With LAK on r2SCAN geometries, we obtain for a Zn atom (neighbours O at 1.93, 1.97, 2.13 and 2.26 Å; nearest metal Ga at 2.73 Å; 1.88 Å from the defect) at an O vacancy (charge +1; the missing O was bonded to 1 In, 1 Ga and 1 Zn; nearest metals Zn at 1.9 Å, Ga at 2.0 Å, In at 2.6 Å, Ga at 2.6 Å and In at 2.9 Å) in InGaZnO4 with an amorphous structure (remark: a learned potential made the glass; it may ionize in a larger cell; this form is never the stable one in HSE06) a s-like net spin within the atom's PAW radius of 0.016 electrons, a p spin population ρp inside the atom's PAW sphere of 0.027 electrons and a l = 2 spin population in the atom's PAW augmentation sphere of 0.016 electrons.
Calculations on an O atom (neighbours In at 2.12 Å (which has 5 O), In at 2.16 Å (5 O), In at 2.20 Å (4 O), In at 2.30 Å (6 O); 2.41 Å from the defect) at an O vacancy (charge +1; the missing O was bonded to 3 In and 1 Zn; nearest metals In at 1.8 Å, In at 2.2 Å, Zn at 2.2 Å, In at 2.8 Å and In at 3.6 Å) in amorphous In-Zn-O with In:Zn = 2:1 with LAK on r2SCAN geometries (remark: a learned potential made the glass; it may ionize in a larger cell; this form is never the stable one in HSE06) yield a s-like net spin within the atom's PAW radius of 0.007 electrons and a p spin population ρp inside the atom's PAW sphere of 0.048 electrons.
Calculations on a Zn atom (neighbours O at 1.95, 1.96 and 1.96 Å; nearest metal Ga at 2.89 Å; 1.72 Å from the defect) at an O vacancy holding one H (charge 0; as H on metal; the missing O was bonded to 3 In and 1 Ga; nearest metals Zn at 1.7 Å, Ga at 1.8 Å, In at 2.5 Å, Zn at 2.9 Å and Zn at 3.5 Å) in a-In–Ga–Zn–O with cation ratio In:Ga:Zn = 3:1:2 with r²SCAN (remark: a learned potential made the glass; this form is never the stable one in HSE06) yield a s-like net spin within the atom's PAW radius of 0.035 electrons, a p spin population ρp inside the atom's PAW sphere of 0.041 electrons and a l = 2 spin population in the atom's PAW augmentation sphere of 0.009 electrons.
With LAK on r2SCAN geometries, we obtain for a Ga atom (neighbours O at 1.84, 1.85, 1.86 and 1.89 Å; nearest metal Ga at 3.28 Å; 3.02 Å from the defect) at interstitial H (charge 0; as unbonded H; nearest metals Ga at 2.2 Å, Ga at 2.9 Å, Ga at 3.0 Å, Ga at 3.1 Å and Ga at 3.1 Å) in amorphous In-Ga-O with In:Ga = 1:5 (remark: a learned potential made the glass; this form is never the stable one in HSE06) a s-like net spin within the atom's PAW radius of -0.001 electrons, a p spin population ρp inside the atom's PAW sphere of -0.001 electrons and a l = 2 spin population in the atom's PAW augmentation sphere of 0.000 electrons.
Calculations on an In atom (neighbours O at 2.11, 2.13, 2.15, 2.21 and 2.30 Å; nearest metal Ga at 3.04 Å; 2.28 Å from the defect) at an O vacancy (charge +1; the missing O was bonded to 2 In and 2 Zn; nearest metals In at 2.1 Å, Zn at 2.2 Å, In at 2.3 Å, Zn at 2.5 Å and Zn at 3.5 Å) in amorphous In-Ga-Zn oxide (In:Ga:Zn = 2:1:1) with HSE06 on r2SCAN geometries (remark: a learned potential made the glass; it may ionize in a larger cell; this form is never the stable one in HSE06) yield a s-like net spin within the atom's PAW radius of 0.029 electrons, a p spin population ρp inside the atom's PAW sphere of 0.016 electrons and a l = 2 spin population in the atom's PAW augmentation sphere of 0.006 electrons.
Calculations on an In atom (neighbours O at 2.04, 2.14 and 2.17 Å; nearest metal In at 3.27 Å; 1.9 Å from the defect) with the most spin in its sphere at an O vacancy (charge +1; the missing O was bonded to 4 In; nearest metals In at 1.9 Å, In at 2.2 Å, In at 2.2 Å, In at 2.7 Å and In at 4.0 Å) in In2O3 with an amorphous structure with LAK on r2SCAN geometries (remark: a learned potential made the glass; it may ionize in a larger cell; this form is never the stable one in HSE06) yield a s-like net spin within the atom's PAW radius of 0.123 electrons, a p spin population ρp inside the atom's PAW sphere of 0.089 electrons and a l = 2 spin population in the atom's PAW augmentation sphere of 0.000 electrons.
With LAK on r2SCAN geometries, we obtain for an H atom (neighbours Zn at 1.67 Å (which has 3 O), In at 2.14 Å (5 O); nearest O at 2.39 and 2.71 Å) at an O vacancy holding one H (charge 0; as H on metal; the missing O was bonded to 3 In and 1 Zn; nearest metals In at 1.9 Å, Ga at 1.9 Å, In at 2.5 Å, In at 3.0 Å and Zn at 3.0 Å) in amorphous In-Ga-Zn oxide (In:Ga:Zn = 4:1:1) (remark: a learned potential made the glass; the structure isn't a minimum in HSE06; it may ionize in a larger cell; this form is never the stable one in HSE06) a s-like net spin within the atom's PAW radius of 0.023 electrons.
Calculations on a Ga atom (neighbours O at 1.84, 1.85, 1.86 and 1.95 Å; nearest metal Ga at 2.95 Å; 2.09 Å from the defect) at an O vacancy (charge +1; the missing O was bonded to 4 Ga; nearest metals Ga at 1.7 Å, Ga at 2.1 Å, Ga at 2.2 Å, Ga at 2.3 Å and Ga at 3.3 Å) in Ga2O3 with an amorphous structure with LAK on r2SCAN geometries (remark: a learned potential made the glass; this form is never the stable one in HSE06) yield a s-like net spin within the atom's PAW radius of 0.004 electrons, a p spin population ρp inside the atom's PAW sphere of 0.007 electrons and a l = 2 spin population in the atom's PAW augmentation sphere of 0.008 electrons.
With r²SCAN, we obtain for a Zn atom (neighbours O at 1.98, 1.99, 2.04 and 2.07 Å; nearest metal Ga at 2.87 Å; 4.38 Å from the defect) at an O vacancy holding one H (charge 0; as H on metal; the missing O was bonded to 2 Ga and 2 Zn; nearest metals Ga at 1.8 Å, Ga at 1.8 Å, Zn at 2.3 Å, Zn at 2.3 Å and Zn at 3.5 Å) in amorphous Ga-Zn-O with Ga:Zn = 1:1 (remark: a learned potential made the glass; this form is never the stable one in HSE06) a s-like net spin within the atom's PAW radius of 0.004 electrons, a p spin population ρp inside the atom's PAW sphere of 0.000 electrons and a l = 2 spin population in the atom's PAW augmentation sphere of 0.001 electrons.
With r²SCAN, we obtain for a Ga atom (neighbours O at 1.82, 1.84, 1.86 and 1.89 Å; nearest metal Ga at 2.84 Å; 2.54 Å from the defect) at interstitial H (charge 0; as H on metal; nearest metals Ga at 2.0 Å, Ga at 2.1 Å, Ga at 2.3 Å, Ga at 2.5 Å and Ga at 3.0 Å) in amorphous Ga-Zn-O with Ga:Zn = 5:1 (remark: a learned potential made the glass; this form is never the stable one in HSE06) a s-like net spin within the atom's PAW radius of -0.002 electrons, a p spin population ρp inside the atom's PAW sphere of -0.004 electrons and a l = 2 spin population in the atom's PAW augmentation sphere of -0.001 electrons.
With HSE06 on r2SCAN geometries, we obtain for an In atom (neighbours O at 2.06, 2.19, 2.21 and 2.28 Å; nearest metal Zn at 2.79 Å; 1.96 Å from the defect) with the most spin in its sphere at an O vacancy (charge +1; the missing O was bonded to 2 In and 2 Zn; nearest metals In at 2.0 Å, Zn at 2.1 Å, In at 2.5 Å, Zn at 2.6 Å and Zn at 3.4 Å) in amorphous In-Zn-O with In:Zn = 1:5 (remark: a learned potential made the glass; it may ionize in a larger cell; this form is never the stable one in HSE06) a s-like net spin within the atom's PAW radius of 0.146 electrons, a p spin population ρp inside the atom's PAW sphere of 0.071 electrons and a l = 2 spin population in the atom's PAW augmentation sphere of 0.005 electrons.
With LAK on r2SCAN geometries, we obtain for a Ga atom (neighbours O at 1.81, 1.84 and 1.86 Å; nearest metal Zn at 2.86 Å; 3.18 Å from the defect) with the most spin in its sphere at an O vacancy holding one H (charge 0; as H on metal; the missing O was bonded to 1 In, 1 Ga and 1 Zn; nearest metals Ga at 1.8 Å, In at 2.1 Å, Zn at 2.5 Å, Ga at 2.9 Å and Zn at 3.1 Å) in amorphous In-Ga-Zn oxide (In:Ga:Zn = 1:2:1) (remark: a learned potential made the glass; it may ionize in a larger cell; this form is never the stable one in HSE06) a s-like net spin within the atom's PAW radius of 0.059 electrons, a p spin population ρp inside the atom's PAW sphere of 0.080 electrons and a l = 2 spin population in the atom's PAW augmentation sphere of 0.014 electrons.
With HSE06 on r2SCAN geometries, we obtain for a Zn atom (neighbours O at 1.88, 1.92, 2.00 and 2.12 Å; nearest metal Ga at 2.81 Å; 7.08 Å from the defect) at an O vacancy holding one H (charge 0; as H on metal; the missing O was bonded to 2 Ga and 1 Zn; nearest metals Zn at 1.8 Å, Ga at 1.8 Å, Ga at 2.4 Å, Ga at 3.0 Å and Ga at 3.3 Å) in amorphous Ga-Zn-O with Ga:Zn = 2:1 (remark: a learned potential made the glass; this form is never the stable one in HSE06) a s-like net spin within the atom's PAW radius of 0.004 electrons, a p spin population ρp inside the atom's PAW sphere of 0.003 electrons and a l = 2 spin population in the atom's PAW augmentation sphere of 0.001 electrons.
Calculations on a Ga atom (neighbours O at 1.80, 1.85, 1.85 and 1.88 Å; nearest metal In at 3.03 Å; 2.51 Å from the defect) at interstitial H (charge 0; as H on metal; nearest metals Zn at 1.6 Å, Ga at 2.5 Å, Zn at 2.8 Å, Ga at 3.0 Å and In at 3.2 Å) in a-In–Ga–Zn–O with cation ratio In:Ga:Zn = 1:3:2 with HSE06 on r2SCAN geometries (remark: a learned potential made the glass; the structure isn't a minimum in HSE06; this form is never the stable one in HSE06) yield a s-like net spin within the atom's PAW radius of -0.001 electrons, a p spin population ρp inside the atom's PAW sphere of -0.002 electrons and a l = 2 spin population in the atom's PAW augmentation sphere of 0.000 electrons.
Calculations on a Ga atom (neighbours O at 1.86, 1.88 and 1.94 Å; nearest metal Zn at 3.17 Å; 1.72 Å from the defect) with the most spin in its sphere at an O vacancy (charge +1; the missing O was bonded to 2 Ga and 2 Zn; nearest metals Ga at 1.7 Å, Zn at 2.4 Å, Zn at 2.7 Å, Ga at 2.9 Å and Zn at 3.3 Å) in amorphous Ga-Zn-O with Ga:Zn = 1:2 with r²SCAN (remark: a learned potential made the glass; it may ionize in a larger cell; this form is never the stable one in HSE06) yield a s-like net spin within the atom's PAW radius of 0.181 electrons, a p spin population ρp inside the atom's PAW sphere of 0.119 electrons and a l = 2 spin population in the atom's PAW augmentation sphere of -0.003 electrons.
With LAK on r2SCAN geometries, we obtain for an O atom (neighbours Ga at 1.98 Å (which has 5 O), Ga at 2.03 Å (4 O), In at 2.23 Å (7 O), In at 2.27 Å (5 O); 2.59 Å from the defect) at an O vacancy (charge +1; the missing O was bonded to 3 Ga; nearest metals Ga at 1.8 Å, Ga at 2.0 Å, Ga at 2.2 Å, In at 3.3 Å and Ga at 3.4 Å) in amorphous In-Ga oxide (In:Ga = 1:2) (remark: a learned potential made the glass; this form is never the stable one in HSE06) a s-like net spin within the atom's PAW radius of 0.007 electrons and a p spin population ρp inside the atom's PAW sphere of 0.074 electrons.
Calculations on an O atom (neighbours Zn at 1.88 Å (which has 3 O), Zn at 2.01 Å (5 O), Zn at 2.12 Å (4 O), In at 2.16 Å (5 O); 2.63 Å from the defect) at interstitial H (charge 0; as H on metal; nearest metals Zn at 1.7 Å, In at 2.2 Å, Zn at 2.3 Å, Zn at 2.7 Å and In at 3.2 Å) in amorphous In-Zn-O with In:Zn = 1:2 with LAK on r2SCAN geometries (remark: a learned potential made the glass; the structure isn't a minimum in HSE06; this form is never the stable one in HSE06) yield a s-like net spin within the atom's PAW radius of 0.002 electrons and a p spin population ρp inside the atom's PAW sphere of 0.110 electrons.
With HSE06 on r2SCAN geometries, we obtain for an H atom (neighbours In at 2.45 Å (which has 4 O); nearest O at 2.40 and 2.61 Å; H at 0.766 Å) at an O vacancy holding two H (charge +1; as H2; the missing O was bonded to 2 In, 1 Ga and 1 Zn; nearest metals Ga at 2.0 Å, Zn at 2.6 Å, In at 2.8 Å, In at 3.1 Å and In at 3.6 Å) in a-In–Ga–Zn–O with cation ratio In:Ga:Zn = 3:2:1 (remark: a learned potential made the glass; it may ionize in a larger cell; this form is never the stable one in HSE06) a s-like net spin within the atom's PAW radius of 0.032 electrons.
With r²SCAN, we obtain for an H atom (neighbours Zn at 1.70 Å (which has 4 O), Zn at 1.70 Å (4 O); nearest O at 2.38 and 2.62 Å) at interstitial H (charge 0; as H on metal; nearest metals Zn at 1.7 Å, Zn at 1.7 Å, Zn at 2.6 Å, Zn at 3.3 Å and Ga at 3.4 Å) in amorphous In-Ga-Zn oxide (In:Ga:Zn = 1:3:6) (remark: a learned potential made the glass; the structure isn't a minimum in HSE06; this form is never the stable one in HSE06) a s-like net spin within the atom's PAW radius of 0.078 electrons.
Calculations on a Zn atom (neighbours O at 1.89, 2.00, 2.01 and 2.05 Å; nearest metal Zn at 2.82 Å; 2.89 Å from the defect) at interstitial H (charge 0; as H on metal; nearest metals Zn at 1.8 Å, Zn at 1.8 Å, Zn at 2.7 Å, Zn at 2.9 Å and Zn at 2.9 Å) in amorphous Ga-Zn-O with Ga:Zn = 1:5 with HSE06 on r2SCAN geometries (remark: a learned potential made the glass; this form is never the stable one in HSE06) yield a s-like net spin within the atom's PAW radius of -0.001 electrons, a p spin population ρp inside the atom's PAW sphere of -0.001 electrons and a l = 2 spin population in the atom's PAW augmentation sphere of 0.001 electrons.
With HSE06 on r2SCAN geometries, we obtain for an In atom (neighbours O at 2.04, 2.11, 2.12, 2.27 and 2.40 Å; nearest metal Zn at 3.27 Å; 5.8 Å from the defect) at an O vacancy (charge +1; the missing O was bonded to 1 In and 3 Zn; nearest metals In at 1.8 Å, Zn at 1.9 Å, Zn at 2.2 Å, Zn at 2.6 Å and Zn at 3.3 Å) in amorphous In-Zn-O with In:Zn = 1:1 (remark: a learned potential made the glass; it may ionize in a larger cell; this form is never the stable one in HSE06) a s-like net spin within the atom's PAW radius of 0.002 electrons, a p spin population ρp inside the atom's PAW sphere of 0.000 electrons and a l = 2 spin population in the atom's PAW augmentation sphere of 0.000 electrons.
With r²SCAN, we obtain for an In atom (neighbours O at 2.05, 2.12, 2.15 and 2.24 Å; nearest metal Ga at 3.06 Å; 1.89 Å from the defect) with the most spin in its sphere at an O vacancy (charge +1; the missing O was bonded to 4 In; nearest metals In at 1.9 Å, In at 2.1 Å, In at 2.3 Å, In at 2.5 Å and Ga at 3.4 Å) in amorphous In-Ga oxide (In:Ga = 2:1) (remark: a learned potential made the glass; it may ionize in a larger cell; this form is never the stable one in HSE06) a s-like net spin within the atom's PAW radius of 0.048 electrons, a p spin population ρp inside the atom's PAW sphere of 0.025 electrons and a l = 2 spin population in the atom's PAW augmentation sphere of 0.006 electrons.
With r²SCAN, we obtain for a Ga atom (neighbours O at 1.82, 1.83 and 1.84 Å; nearest metal Zn at 2.82 Å; 1.81 Å from the defect) with the most spin in its sphere at an O vacancy holding one H (charge 0; as H on metal; the missing O was bonded to 1 Ga and 3 Zn; nearest metals Zn at 1.8 Å, Ga at 1.8 Å, Zn at 2.9 Å, Zn at 3.4 Å and Zn at 3.4 Å) in a-In–Ga–Zn–O with cation ratio In:Ga:Zn = 1:1:2 (remark: a learned potential made the glass; this form is never the stable one in HSE06) a s-like net spin within the atom's PAW radius of 0.049 electrons, a p spin population ρp inside the atom's PAW sphere of 0.080 electrons and a l = 2 spin population in the atom's PAW augmentation sphere of 0.015 electrons.
Calculations on an O atom (neighbours In at 2.10 Å (which has 6 O), Zn at 2.17 Å (5 O), In at 2.29 Å (5 O), In at 2.35 Å (4 O); 2.88 Å from the defect) at an O vacancy (charge +1; the missing O was bonded to 2 In and 2 Zn; nearest metals In at 2.3 Å, In at 2.3 Å, Zn at 2.7 Å, Zn at 3.1 Å and In at 3.7 Å) in amorphous In-Ga-Zn oxide (In:Ga:Zn = 2:1:2) with HSE06 on r2SCAN geometries (remark: a learned potential made the glass; it may ionize in a larger cell; this form is never the stable one in HSE06) yield a s-like net spin within the atom's PAW radius of 0.010 electrons and a p spin population ρp inside the atom's PAW sphere of 0.041 electrons.
With HSE06 on r2SCAN geometries, we obtain for an In atom (neighbours O at 2.08, 2.09, 2.17, 2.17, 2.25 and 2.33 Å; nearest metal Ga at 3.38 Å; 4.96 Å from the defect) at an O vacancy (charge +1; the missing O was bonded to 2 In and 1 Ga; nearest metals Ga at 1.8 Å, In at 2.1 Å, In at 2.7 Å, In at 2.9 Å and In at 3.7 Å) in amorphous In-Ga-O with In:Ga = 3:1 (remark: a learned potential made the glass; this form is never the stable one in HSE06) a s-like net spin within the atom's PAW radius of 0.002 electrons, a p spin population ρp inside the atom's PAW sphere of 0.002 electrons and a l = 2 spin population in the atom's PAW augmentation sphere of 0.001 electrons.
With LAK on r2SCAN geometries, we obtain for a Ga atom (neighbours O at 1.86, 1.95, 2.00, 2.05, 2.08 and 2.10 Å; nearest metal Zn at 2.82 Å; 4.76 Å from the defect) at an O vacancy (charge +1; the missing O was bonded to 1 In and 2 Ga; nearest metals Ga at 1.8 Å, Ga at 2.0 Å, In at 3.1 Å, Ga at 3.2 Å and Zn at 3.3 Å) in a-In–Ga–Zn–O with cation ratio In:Ga:Zn = 1:4:1 (remark: a learned potential made the glass; this form is never the stable one in HSE06) a s-like net spin within the atom's PAW radius of 0.004 electrons, a p spin population ρp inside the atom's PAW sphere of 0.003 electrons and a l = 2 spin population in the atom's PAW augmentation sphere of 0.001 electrons.
With LAK on r2SCAN geometries, we obtain for an In atom (neighbours O at 2.10, 2.12, 2.28 and 2.30 Å; nearest metal Ga at 3.22 Å; 2.1 Å from the defect) with the most spin in its sphere at an O vacancy (charge +1; the missing O was bonded to 4 In; nearest metals In at 2.1 Å, In at 2.2 Å, In at 2.6 Å, In at 2.6 Å and In at 3.7 Å) in amorphous In-Ga-Zn oxide (In:Ga:Zn = 3:1:1) (remark: a learned potential made the glass; the structure isn't a minimum in HSE06; it may ionize in a larger cell; this form is never the stable one in HSE06) a s-like net spin within the atom's PAW radius of 0.085 electrons, a p spin population ρp inside the atom's PAW sphere of 0.051 electrons and a l = 2 spin population in the atom's PAW augmentation sphere of 0.007 electrons.
Calculations on an O atom (neighbours Zn at 1.89 Å (which has 3 O), Zn at 1.91 Å (4 O), Zn at 2.06 Å (4 O), Zn at 2.21 Å (5 O); 5.06 Å from the defect) at an O vacancy (charge +1; the missing O was bonded to 3 In and 1 Zn; nearest metals In at 2.3 Å, In at 2.4 Å, Zn at 2.5 Å, In at 2.8 Å and Ga at 3.0 Å) in a-In–Ga–Zn–O with cation ratio In:Ga:Zn = 2:1:3 with HSE06 on r2SCAN geometries (remark: a learned potential made the glass; this form is never the stable one in HSE06) yield a s-like net spin within the atom's PAW radius of 0.003 electrons and a p spin population ρp inside the atom's PAW sphere of 0.057 electrons.
Calculations on an H atom (neighbours Zn at 1.64 Å (which has 3 O), Zn at 1.73 Å (4 O); nearest O at 2.68 and 2.73 Å) at an O vacancy holding one H (charge 0; as H on metal; the missing O was bonded to 4 Zn; nearest metals Zn at 1.5 Å, Zn at 2.3 Å, Zn at 2.9 Å, Zn at 3.1 Å and Zn at 3.2 Å) in a-In–Ga–Zn–O with cation ratio In:Ga:Zn = 1:1:4 with LAK on r2SCAN geometries (remark: a learned potential made the glass; it may ionize in a larger cell; this form is never the stable one in HSE06) yield a s-like net spin within the atom's PAW radius of 0.006 electrons.